Calculated properties

We ran PBE on GaSrSiH (112̄0) (P3m1, trigonal) (film 8.4 angstroms in thickness) and found that its theoretical bandgap is 0.70 eV.
When a C substitutional on P in ordered Ga₀.₅Al₀.₅P₀.₅Sb₀.₅ (R3m, rhombohedral) (1 out of 7) is calculated with PBEsol, the unit-cell edge length a is 4.009 Å, the unit-cell edge length c is 20.24 Å, the average distance from the dopant site to its 4 nearest neighbors is 2.044 Å and the relative change in volume per atom is -4.090 %.
We ran HSE06 on ordered Hg₀.₅Zn₀.₅S₀.₅Se₀.₅ (112̄0) (P3m1, trigonal) (film 4.0 angstroms in thickness) and found that its valence band maximum below the vacuum level is 6.42 eV.
When a neutral interstitial O atom in orthorhombic RuB₂ (24 atoms/cell) is calculated with AM05, the average DOS within approximately ±0.4 eV of the Fermi level is 0.260 states/eV per atom.